Mg₄OF₆ (P4₂/nmc, #137) by LDA -> formation enthalpy -3.5 eV per atom
TeSe(100) (C2, #5), thickness t = 22.3 Å by PBEsol -> theoretical E_gap 0.3 eV [experimental value: bulk Se0.5Te0.5 (alloy, P3121): optical gap 0.75 eV (approximate, nominal composition, optical absorption)]
SnNi₂Sc₂(100) (P4/mbm, #127), thickness t = 7.1 Å by PW91 -> D(E) averaged from about 0.2 eV below to about 0.2 eV above EF 0.748 states/eV per atom
half-Heusler NiLuSb(110) (F4̄3m, #216), thickness t = 4.4 Å by r2SCAN -> theoretical E_gap 0.2 eV